Compound, Symmetry, Method, Mean separation ⟨d⟩ between niobium and its 7 closest neighbors [Å]
niobium zirconium titanium silicide Nb2ZrTiSi4, Pm, r²SCAN, 2.678